Simulation summary

We ran PBEsol on Au4ZnCd3 (space group #166) (remark: doubtful: the cell and its end members may not have kept one structure) and found that its mixing energy relative to AuCd and AuZn in the R-3m structure is 19.97 meV atom⁻¹.

We ran PET-MAD-S 1.6 (machine-learned potential) on Au4Zn3Cd (space group #166) and found that its mixing energy relative to AuCd and AuZn in the R-3m structure is 25.84 meV atom⁻¹.